hafnon (hafnium silicate), Si_Hf–Si_Hf, charge +3, spin 3/2, about C1 symmetry, nucleus: O with 1 Si at 1.68 Å and 1 Hf at 2.18 Å, 2.82 Å from the atom with the most spin by HSE -> p-orbital spin population in the atom's PAW sphere 0.665 electrons
monoclinic hafnium oxide, Ca_Hf–Liᵢ, charge 0, spin 1/2, about C1 symmetry, nucleus: O with 3 Hf at 2.11 to 2.15 Å and 1 O at 2.29 Å, 2.29 Å from the atom with the most spin by HSE (remark: this charge is never the stable one) -> p-orbital spin population in the atom's PAW sphere 0.327 electrons